First-principles data

* Ru3(CO)6Cl6·8H2O [P-1, No. 2]: r²SCAN+rVV10 average Bader volume of Ru 13.4 Å3, average Bader volume of H 2.1 Å3, average Bader volume of C 9.4 Å3, average Bader volume of O 17.4 Å3, average Bader volume of Cl 29.9 Å3
* ReK2Cl4F2 [I4/mmm, No. 139]: r²SCAN+rVV10 average Bader volume of K 20.7 Å3, average Bader volume of Re 12.6 Å3, average Bader volume of Cl 29.0 Å3, average Bader volume of F 17.0 Å3
* Pd3Sr2Sb [R-3m, No. 166]: r²SCAN average Bader volume of Sr 18.4 Å3, average Bader volume of Pd 23.0 Å3, average Bader volume of Sb 25.8 Å3
* ScCs3O3 [P21/c, No. 14]: r²SCAN+rVV10 average Bader volume of Cs 33.9 Å3, average Bader volume of Sc 10.2 Å3, average Bader volume of O 19.2 Å3
* PbLa2Se [I41/amd, No. 141]: r²SCAN+rVV10 average Bader volume of La 24.6 Å3, average Bader volume of Pb 44.3 Å3, average Bader volume of Se 35.6 Å3
* Ti4NbB6 [Cmmm]: r²SCAN average Bader volume of Ti 9.8 Å3, average Bader volume of Nb 11.3 Å3, average Bader volume of B 10.3 Å3
* Ta4GeC2S [P-6m2]: r²SCAN average Bader volume of Ta 12.5 Å3, average Bader volume of Ge 19.6 Å3, average Bader volume of C 11.5 Å3, average Bader volume of S 18.5 Å3
* In4SnS7 [Pmn21]: r²SCAN+rVV10 average Bader volume of In 18.5 Å3, average Bader volume of Sn 32.8 Å3, average Bader volume of S 31.7 Å3
* CsH3PO3F [P21/c, No. 14]: r²SCAN+rVV10 average Bader volume of Cs 34.2 Å3, average Bader volume of H 4.1 Å3, average Bader volume of P 3.8 Å3, average Bader volume of O 17.6 Å3, average Bader volume of F 16.8 Å3
* FeZr3 [Pnma, No. 62]: r²SCAN average Bader volume of Zr 19.6 Å3, average Bader volume of Fe 22.0 Å3
* ordered Zr2In0.5Al0.5 [C2/m, No. 12]: r²SCAN average Bader volume of Zr 20.1 Å3, average Bader volume of In 26.3 Å3, average Bader volume of Al 22.9 Å3
* SnBa2Te4 [P21/c, No. 14]: r²SCAN+rVV10 average Bader volume of Ba 29.9 Å3, average Bader volume of Sn 25.1 Å3, average Bader volume of Te 47.2 Å3